Within r²SCAN and r²SCAN+rVV10, SnOF$_2$ in Pca2$_1$, orthorhombic is found to have a largest Pockels coefficient of 2.35 pm/V, a largest n3r of 11.8 pm/V and a largest n3r over the permittivity along the field of 0.75 pm/V.
Within r²SCAN, Ba$_2$CaUO$_6$ in P2$_1$/c, monoclinic (temp. 300 K) is found to have a median free path (heat carriers) of 11 nm, a median speed (heat carriers) of 2.3 km/s and a median lifetime (heat carriers) of 5.0 ps.